DFT (PBEsol) run on Ru₂Ta₃ in R3̄m finished: theoretical density = 15.64 g/cm³, energy relative to the most stable decomposition products = 33 meV per atom, electronic density of states at the Fermi level N(EF) = 0.81 per eV per atom
r2SCAN+rVV10 run on AsHo₃SSe in P6₃mc finished: theoretical density = 8.39 g/cm³, energy relative to the most stable decomposition products = 26 meV per atom, electronic density of states at the Fermi level N(EF) = 0.27 per eV per atom
DFT (r2SCAN) run on MoTi₂Zr₂ in R3̄m finished: theoretical density = 6.47 g/cm³, energy relative to the most stable decomposition products = 42 meV per atom, cohesive energy per atom = 5.29 eV atom⁻¹, electronic density of states at the Fermi level N(EF) = 0.87 per eV per atom
DFT (r2SCAN) run on Ge₂Ir₂La₄Sn₃ in C2/m finished: theoretical density = 8.46 g/cm³, energy relative to the most stable decomposition products = 54 meV per atom, cohesive energy per atom = 5.17 eV atom⁻¹, electronic density of states at the Fermi level N(EF) = 0.60 per eV per atom
r2SCAN+rVV10 run on As₄Br₃Ga₄H₄I in Pm finished: theoretical density = 4.27 g/cm³, energy relative to the most stable decomposition products = 31 meV per atom, cohesive energy per atom = 2.87 eV atom⁻¹
DFT (r2SCAN) run on cristobalite-type BO₄P finished: theoretical density = 2.79 g/cm³, energy relative to the most stable decomposition products = -185 meV per atom, cohesive energy per atom = 5.97 eV atom⁻¹ [lab value: density 2.802 g/cm³ (high-cristobalite type, X-ray density)]
DFT (PBEsol) run on B₂NiTa in Pnma finished: theoretical density = 11.50 g/cm³, energy relative to the most stable decomposition products = 20 meV per atom, electronic density of states at the Fermi level N(EF) = 0.39 per eV per atom [lab value: B2NiTa (phase not stated): density 10.1 g/cm³]
r2SCAN+rVV10 run on Te₃Tl in Im3̄m finished: theoretical density = 7.64 g/cm³, energy relative to the most stable decomposition products = 60 meV per atom, cohesive energy per atom = 2.55 eV atom⁻¹, electronic density of states at the Fermi level N(EF) = 0.61 per eV per atom
DFT (r2SCAN) run on Ni₂Pd₃ in P4/nmm finished: theoretical density = 10.89 g/cm³, energy relative to the most stable decomposition products = 11 meV per atom, cohesive energy per atom = 4.33 eV atom⁻¹, electronic density of states at the Fermi level N(EF) = 0.76 per eV per atom
DFT (PBEsol) run on CaO₈Ta₂Th in C2 finished: theoretical density = 8.27 g/cm³
vdW-DF3-opt2 run on B₂Mo in R3̄m finished: theoretical density = 6.84 g/cm³, energy relative to the most stable decomposition products = 100 meV per atom, electronic density of states at the Fermi level N(EF) = 0.14 per eV per atom [lab value: B2Mo (hexagonal, P6/mmm): density 7.8 g/cm³]
DFT (r2SCAN) run on CrFKO₄Zn in C2/c finished: theoretical density = 3.60 g/cm³, energy relative to the most stable decomposition products = 0 meV per atom, cohesive energy per atom = 4.36 eV atom⁻¹
hybrid DFT (HSE06) run on Mg7CdO8 in R-3m finished: theoretical density = 4.37 g/cm³, energy relative to the most stable decomposition products = 28 meV per atom
DFT (r2SCAN) run on AlMn₃ in I4/mmm finished: theoretical density = 5.94 g/cm³, energy relative to the most stable decomposition products = -24 meV per atom, cohesive energy per atom = 3.51 eV atom⁻¹, electronic density of states at the Fermi level N(EF) = 0.54 per eV per atom
DFT (r2SCAN) run on Zr8S13Cl in R3 finished: theoretical density = 4.01 g/cm³, energy relative to the most stable decomposition products = 9 meV per atom, cohesive energy per atom = 5.72 eV atom⁻¹, electronic density of states at the Fermi level N(EF) = 0.36 per eV per atom
r2SCAN+U+rVV10 run on normal spinel Mg₂O₄Ti finished: theoretical density = 3.64 g/cm³ [lab value: density 3520 kg/m³, or 3.52 g/cm³ (cubic)]